MACE-MPA-0 (machine-learned potential) predicts that ScIn3O6 (R3) (+1.6% biaxial strain in the (0001) plane) has a total energy per atom referenced to zero strain of 6.102 meV/atom and an average in-plane stress (tensile positive) of 4.693 GPa.

LDA gives AlB5N6 (P-62m) (remark: doubtful: it includes the strain energy of another functional's geometry) a formation energy per atom of -1.54 eV atom⁻¹.

rVV10 gives YBaPI2 (P-6m2) (at 6 GPa) a volume per atom of 37.2 Å3/atom.

SCAN predicts that alpha-Sn (Fd-3m) has a D(E) averaged from about 0.2 eV below to about 0.2 eV above EF of 0.072 states/eV per atom.

PBEsol gives a sheet of MoSSe (remark: doubtful) an ionization potential of 5.32 eV.

PET-OMAD-S (machine-learned potential) gives In4PO4I (C2/m) (+2% uniaxial strain along [100]) a volume per atom of 19.0 Å3/atom.

PBEsol gives Al5P3As2 (I-4m2) a bulk modulus B0 of 81 GPa.

SevenNet-l3i5 (machine-learned potential) gives CdIn2SnO6 (P-6m2) an elastic constant C44 of 39.92 GPa, a Poisson's ratio νH in the Hill approximation of 0.388, a longitudinal wave speed cL in a polycrystal of 4.780 km s⁻¹, an aggregate shear-wave velocity VS of 2.046 km s⁻¹ and a ΘD (elastic) of 283.9 K.

LDA gives Zr4S5Se3 (Pm) (remark: doubtful: it includes the strain energy of another functional's geometry) a formation energy per atom of -1.40 eV atom⁻¹.

PBEsol predicts that TbYNi4 (F-43m) (-2% biaxial strain in the (001) plane) has a ρ of 9.308 g/cm³, a mean distance to the closest neighbouring atom of 2.583 Å, a shortest Tb–neighbor distance in the first coordination shell of 2.875 Å, a longest Tb bond length in the first coordination shell of 3.036 Å and an ε⊥ (normal to the (001) plane) of 2.323 %.

LDA gives In2Ga3AlN6 (Cm) (+3% biaxial strain in the (001) plane, other dimensions held) a conduction-band effective mass of 0.10 m0.

PBE gives InGa2P2As (I-4m2) a calculated smallest valence-to-conduction band gap at the same k-point of 0.522 eV.

PET-OMat-S (machine-learned potential) gives Pt2Al3 (P-3m1) a wavenumber of the lowest-lying optical phonon at the Brillouin zone centre (negative if imaginary) of 105.5 cm⁻¹.

revTPSS gives RuO2 (P42/mnm) a D(E) averaged from about 0.2 eV below to about 0.2 eV above EF of 0.523 states/eV per atom.

HSE06 gives Sr2ZrTiO6 (P4/mcc) (+3% biaxial strain in the (001) plane) a calculated band-gap energy of 3.94 eV.

PBEsol gives TiW (P21/m) (+1.5% biaxial strain in the (001) plane, other dimensions held) a wavenumber of the lowest-lying optical phonon at the Brillouin zone centre (negative if imaginary) of 128.1 cm⁻¹.

PBE gives CdSnSSe (Pmm2) a volume per atom of 25.2 Å3/atom.

LDA predicts that Al2Co (P4/mmm) has a volume per atom of 14.2 Å3/atom.

PBE gives CuAu-ordered InGaSb2 (+1% biaxial strain in the (001) plane, other dimensions held) a total energy per atom referenced to zero strain of 1.819 meV/atom and an average in-plane stress (tensile positive) of 0.846 GPa.

PBE gives GeZr2TiO8 (P-4m2) a calculated band-gap energy of 1.22 eV.

rVV10 predicts that Sr2RuFeO6 (P4/mmm) has a net magnetic moment μ of 0.42 μ_B/atom.

PBEsol predicts that Mg2Cd3O5 (R3m) has a formation energy per atom of -1.64 eV atom⁻¹.

r²SCAN gives W3HfO8 (P2/m) a formation energy per atom of -2.31 eV atom⁻¹.

r2SCAN+D3(BJ) predicts that Tl2Ga2Se3Te (P3m1) (remark: doubtful: it includes the strain energy of another functional's geometry) has a formation energy per atom of -0.38 eV atom⁻¹.